When LiOH·H2O (Cm) is calculated with r²SCAN+rVV10, the E_form is -1.34 eV atom⁻¹. In experiments on LiOH(H2O) (C2/m), the formation enthalpy is -188.77 kcal/mol (single crystal, 298 K).

We ran r2SCAN meta-GGA on TiPt2Zn (I4/mmm) and found that its mean atomic volume is 14.7 Å^3/atom.